First-principles data

Na2 Rb2 Se4 Ti1 (C222, No. 21) was studied in DFT (PBEsol), where its formation energy equals -1.15 eV/atom. Ge2 Pd1 Rh1 Sr1 (I-4m2, No. 119) was studied in MS-B86bl, where its density of states within about 0.2 eV of the Fermi level equals 0.651 states/eV per atom. TlSe-type InGaTe2 (I4/mcm) (-2% biaxial strain in the (110) plane) was studied in PET-MAD-S 1.6 (machine-learned potential), where its lowest optical phonon at the zone centre (negative if imaginary) equals -30.07 cm⁻¹. O2 Pb1 V1 (R-3m, No. 166) was studied in MS-B86bl, where its density of states within about 0.2 eV of the Fermi level equals 0.555 states/eV per atom, its mean Fermi velocity equals 3.096 10⁵ m/s, its spin polarisation near the Fermi level equals 85.78 % and its largest spin moment on one atom equals 1.737 μB.